compound & case & theory & remark & ΔE‡ relative to the separated reactants [eV] & activation barrier relative to the adsorbed state [eV] & shift of the transition-state energy by the inhibitor, inhibited less uninhibited surface, each at its best site [eV] \\
\hline
bare Cu(111) slab & reaction HfCp(NMe2)3 → C11H22HfN3* + H* (by C-H scission; HfCp(NMe2)3 = (cyclopentadienyl)tris(dimethylamido)hafnium) at a full inhibitor layer of 3-hexyne (bound by hexyne → C6H9* + ½ H2; 2.7 per nm²), less one molecule per cell,, 1.48 nm² cell & optB88-vdW//r2SCAN+rVV10 & not checked against measurements; an unconfirmed saddle; the inhibitors move aside, over an unknown barrier & 0.01 & 1.19 & 0.55 \\